One impact of a neutral 8 eV He atom on bare (100) face of W (perpendicular impact, aimed 1.87 Å laterally from a surface W atom at the very top and 0.60 Å from a deeper W atom 1.5 Å beneath the top, 0 K slab) was studied in r2SCAN molecular dynamics (remark: one trajectory, not a mean), where its greatest depth of the He (below the host's highest atom, negative above it) equals 0.41 Å, its closest approach of the projectile to any W atom equals 1.41 Å and its greatest recoil energy of any of the slab's W atoms equals 0.33 eV.